Simulation summary

r2SCAN+rVV10 predicts that Sr2MgSbAs in Cmc21 (remark: without LO-TO splitting) has a highest optical phonon frequency at Γ of 261 cm-1.